Computed values

When electrons in the conduction band of monoclinic BiScO₄ in P2/c is calculated with r2SCAN+SOC, the S (900 K, doping 1e+18 cm⁻³) is -590 μV K⁻¹, the S (900 K, doping 1e+19 cm⁻³) is -395 μV K⁻¹, the S (900 K, doping 1e+20 cm⁻³) is -220 μV K⁻¹ and the S (900 K, doping 1e+21 cm⁻³) is -99 μV K⁻¹.
When electrons in the conduction band of β-NaCaAlF₆ is calculated with HSE06+SOC, the S (900 K, doping 1e+18 cm⁻³) is -567 μV K⁻¹, the S (900 K, doping 1e+19 cm⁻³) is -370 μV K⁻¹ and the S (900 K, doping 1e+20 cm⁻³) is -183 μV K⁻¹.
When holes in Cu2CdGeSe2S2 in C2 is calculated with r2SCAN+SOC (remark: The undoped crystal's own electrons and holes change the coefficient by 10 μV/K or more up to 10¹⁸ per cm³ at 600 K and up to 10¹⁹ at 900 K, and the second set's often at heavier doping and lower temperature too. Those values, of which some even have their sign reversed, hang on the gap, and on giving electrons and holes the same relaxation time. r2SCAN usually makes a gap too narrow. HSE06 gives these bands a gap of 1.18 eV), the S (900 K, doping 1e+18 cm⁻³) is -127 μV K⁻¹, the S (900 K, doping 1e+19 cm⁻³) is 264 μV K⁻¹, the S (900 K, doping 1e+20 cm⁻³) is 349 μV K⁻¹ and the S (900 K, doping 1e+21 cm⁻³) is 173 μV K⁻¹.
When electrons in TbCl2F in C2/c is calculated with r2SCAN+SOC, the S (900 K, doping 1e+18 cm⁻³) is -798 μV K⁻¹, the S (900 K, doping 1e+19 cm⁻³) is -600 μV K⁻¹, the S (900 K, doping 1e+20 cm⁻³) is -402 μV K⁻¹ and the S (900 K, doping 1e+21 cm⁻³) is -209 μV K⁻¹.
When electrons in the conduction band of orthorhombic distrontium silicide in Pnma is calculated with r2SCAN+SOC (remark: The undoped crystal's own electrons and holes change the coefficient by 10 μV/K or more up to 10¹⁹ per cm³ at 900 K, and the second set's often at heavier doping and lower temperature too. Those values hang on the gap, and on giving electrons and holes the same relaxation time. r2SCAN usually makes a gap too narrow. HSE06 gives these bands a gap of 0.83 eV), the S (900 K, doping 1e+18 cm⁻³) is -294 μV K⁻¹, the S (900 K, doping 1e+19 cm⁻³) is -317 μV K⁻¹, the S (900 K, doping 1e+20 cm⁻³) is -173 μV K⁻¹ and the S (900 K, doping 1e+21 cm⁻³) is -105 μV K⁻¹.
When electrons in the conduction band of hexagonal TbAuGe in P6₃mc is calculated with r2SCAN+SOC (remark: The undoped crystal's own electrons and holes change the coefficient by 10 μV/K or more up to 10²¹ per cm³ at 300 K, up to 10²¹ at 600 K and up to 10²¹ at 900 K, and the second set's often at heavier doping and lower temperature too. Those values hang on the overlap, and on giving electrons and holes the same relaxation time. r2SCAN can close a real gap. In the DFT code and without spin-orbit coupling, HSE06 gives these bands no gap), the S (900 K, doping 1e+18 cm⁻³) is -13 μV K⁻¹, the S (900 K, doping 1e+19 cm⁻³) is -14 μV K⁻¹, the S (900 K, doping 1e+20 cm⁻³) is -24 μV K⁻¹ and the S (900 K, doping 1e+21 cm⁻³) is -79 μV K⁻¹.
When holes in SrCaAl2Si2N6 in P1 is calculated with r2SCAN+SOC, the S (900 K, doping 1e+18 cm⁻³) is 707 μV K⁻¹, the S (900 K, doping 1e+19 cm⁻³) is 509 μV K⁻¹, the S (900 K, doping 1e+20 cm⁻³) is 312 μV K⁻¹ and the S (900 K, doping 1e+21 cm⁻³) is 135 μV K⁻¹.
We ran r2SCAN+SOC on electrons in the conduction band of monoclinic BaCuGaF₆ in C2 and found that its S (900 K, doping 1e+18 cm⁻³) is -583 μV K⁻¹, its S (900 K, doping 1e+19 cm⁻³) is -386 μV K⁻¹ and its S (900 K, doping 1e+20 cm⁻³) is -197 μV K⁻¹.